Calculated properties

one H atom on free-standing monolayer h-BN with a Stone-Wales defect, the relaxed defect's two sides differ, and one is called the upper, where it lands from above
functional: r²SCAN+rVV10
remark: the atom heals the defect
height above the mid-plane of the sheet: 1.19 Å
Bader charge on H: -0.47 e
magnetic moment in the PAW sphere of H: 0.07 μ_B
shortest guest–sheet H–B distance: 1.35 Å
largest sheet-atom displacement: 0.55 Å
total m_spin: 1 μ_B

one In atom on a suspended 1H-MoS2 monolayer having a single upper-face S vacancy, with 6% biaxial tensile strain, adsorbed from below
functional: r²SCAN+rVV10
remark: this method missed its lab check
height relative to the layer mid-plane (negative below): -3.54 Å